Calculated properties

[DFT-PBEsol] isolated W adatom at the A-type step (square microfacet) of Rh(111) (remark: the same calculation in r2SCAN+rVV10 missed its lab check on metal adatoms; one such structure, met by chance): adsorption energy from the free atom, once it has entered or rearranged the surface = -9.185 eV
[r²SCAN+rVV10] isolated Pd adatom at the A-type step (square microfacet) of Zn(0001) (remark: this method missed its lab check on metal adatoms; one such structure, met by chance): adsorption energy from the free atom, once it has entered or rearranged the surface = -4.913 eV
[r²SCAN+rVV10] isolated Mo adatom at the B-type step (triangular microfacet) on Mg(0001) (remark: this method missed its lab check on metal adatoms; functionals disagree on its spin; one such structure, met by chance): adsorption energy from the free atom, once it has entered or rearranged the surface = -3.493 eV